DFT results

Formula; Space group; Case; Functional; Remark; Result
Co; #225; Br bound to a monovacancy, FM state, Br 12-fold coordinated to Co; RPBE; "not checked against measurements; the small cell strains the interstitial, raising its energy"; "E_b of interstitial Br to the vacancy (no ZPE, E_b > 0 for attraction) 4.69 eV; E_b of interstitial Br to the vacancy (with ZPE, E_b > 0 for attraction) 4.72 eV"
NiSi; #62; one Br atom captured by the Ni monovacancy, Br coordination: 5 Ni + 3 Si, one Si atom shifted from Si site to Ni site; RPBE on rescaled r2SCAN geometries; "not checked against measurements; the small cell strains the interstitial, raising its energy"; "E_b of interstitial Br to the vacancy (no ZPE, E_b > 0 for attraction) 1.76 eV; zero-point-corrected vacancy binding energy E_bind of interstitial Br (ZPE from r2SCAN, positive when binding is favorable) 1.76 eV"